La2PdCuGe2 [P-6m2], +2.4% uniaxial strain along [1-100] / HSE06 hybrid DFT / cell volume per atom: 22.9 Å^3/atom